First-principles data

Q: What does DD-RSH-CAM give for Au incorporated on the Zn sublattice (AuZn) in ordered Mg0.25Zn0.75Se (space group P-43m, cubic) (atomically ordered alloy)?
A: The Au–Se nearest-neighbour bond length for charge +1 is 2.50 Å, the off-center distance of the Au dopant, charge state +1 is 0.15 Å, the Au–Se nearest-neighbour bond length for charge -1 is 2.58 Å and the off-center distance of the Au dopant, charge state -1 is 0.01 Å.